Calculated properties

formula, space group, functional, result
HgGa2S2, R-3m, G0W0 from r2SCAN, theoretical E_g^G₀W₀ 2.39 eV
(001) Li2CaSn4 surface, I4/mmm, the study of adsorption in HSE06 (starting from r2SCAN's structures), adsorption energy E_ads of OH calculated with the HSE06 hybrid functional -1.25 eV; HSE06-calculated oxygen adsorption energy ΔE_O -0.18 eV; HSE06 adsorption energy of O relative to that of OH 1.07 eV
Ge2SiS6, Ibam, r²SCAN, crystal density 2.80 g/cm^3; energy above the convex hull of competing phases 52 meV/atom; cohesion energy 3.82 eV per atom
(110) Ta2Sn surface, I4/mmm, the study of adsorption in HSE06+D4 (starting from r2SCAN's structures), HSE06+D4 adsorption energy of oxygen -1.90 eV